[r²SCAN] CoAuSn4 intermetallic (#123): formation energy = 0.02 eV per atom
[r²SCAN] Ir3Zn intermetallic (#123): formation energy = -0.08 eV per atom